Calculated properties

Task: estimate the optB88-vdW//r2SCAN+rVV10 result for the reaction [C2H5S]* + HfCl4 → Cl* + [C2H5S]HfCl3 at a full inhibitor layer of diethyl disulfide (bound by Et2S2 → 2 C2H5S*; 2.7 per nm²) on clean Cu(111) (surface cell area 1.48 nm²) (remark: not checked against measurements; from a constrained structure, not a true saddle; the products lie above the transition state; the top may be a constrained point on the way into the layer).
Answer: transition-state energy (relative to the separated reactants) -0.59 eV

Q: What does transition-state theory on ωB97M-V//r2SCAN+rVV10 give for the reaction Mo(C6H6)(C6H6·H)* + H2 → Mo(C6H6·H)(H2)* + C6H6 (with the co-reactant's H-H bond parted) on methylated amorphous SiO2 (a model of SiOCH), with 2.8 Si-CH3 and 1.4 OH per nm², carrying the product of O-H* + Mo(C6H6)2 → O-Mo(C6H6)(C6H6·H)* (1.45 nm² supercell, gas pressure 10 Pa) (remark: not checked against measurements; a lower path may exist; one patch of a glass that a learned potential made; the adsorbed product is no minimum; the slab may have a lower form)?
A: The log10 of the net rate per site in s⁻¹, ignoring competing reactions (150 °C) is -7.2, the log10 of the net rate per site in s⁻¹, ignoring competing reactions (250 °C) is -5.2, the log10 of the net rate per site in s⁻¹, ignoring competing reactions (350 °C) is -3.7 and the log10 of the net rate per site in s⁻¹, ignoring competing reactions (450 °C) is -2.7.

Q: What does r2SCAN+rVV10 give for the reaction C3H7Cl2Si* + H2 → C3H8Cl2Si + H* at a full inhibitor layer of trichloro(propyl)silane (bound by Si(nPr)Cl3 → SiC3H7Cl2* + Cl*; 1.7 per nm²) on bare (100) face of TiN (surface cell area 1.78 nm²) (remark: this method missed its lab check on layers' densities and losses)?
A: The activation barrier (from the adsorbed state) is 1.30 eV, the transition-state energy (relative to the separated reactants) is 0.98 eV, the reaction energy (from the separated reactants to the adsorbed products) is 0.46 eV, the reaction energy (from the separated reactants to the separated products) is 1.97 eV and the desorption energy of the gaseous product is 1.51 eV.

Task: estimate the transition-state theory on ωB97M-V//r2SCAN+rVV10 result for tetraisopropoxohafnium adsorbed on amorphous HfO2 with 6.7 OH per nm² (2.39 nm² cell, gas at 10 Pa) (remark: not checked against measurements; one patch of a glass that a learned potential made).
Answer: log10 of the equilibrium fractional coverage by the intact molecule, ignoring reactions (250 °C) 0.0

Q: What does transition-state theory on rev-vdW-DF2//r2SCAN+rVV10 give for MoCl5 adsorbed on a full inhibitor layer of (3-aminopropyl)triethoxysilane (bound by APTES → SiC7H18NO2* + C2H5O*; 1.3 per nm²), less one molecule per cell, on bare W(110) (1.48 nm² cell) (remark: not checked against measurements; its electronic state is in doubt; with estimated vibrations)?
A: The Arrhenius activation energy of molecular desorption (400 °C) is 6.47 eV, the log10 of the rate constant of molecular desorption in s⁻¹ (250 °C) is -43.7, the log10 of the rate constant of molecular desorption in s⁻¹ (400 °C) is -29.7 and the log10 of the rate constant of molecular desorption in s⁻¹ (550 °C) is -20.9.

Task: estimate the transition-state theory on rev-vdW-DF2//r2SCAN+rVV10 result for the reaction [C4H10O3Si]H* + HfCp(NMe2)3 → [C4H10O3Si]Hf(C5H5)(NMe2)2* + HNMe2 (HfCp(NMe2)3 = (cyclopentadienyl)tris(dimethylamido)hafnium) at a full inhibitor layer of butyltrihydroxysilane (bound by Si(nBu)(OH)3 → SiC4H11O3* + ½ H2; 5.1 per nm²), less one molecule per cell, on clean Ru(0001) (1.57 nm² supercell, gas pressure 10 Pa) (remark: not checked against measurements; a product has no bond to the surface, and might desorb; an unconfirmed saddle; the reference layer relaxed to a lower form; with estimated vibrations).
Answer: log10 of the reverse rate constant in s⁻¹ (250 °C) 7.9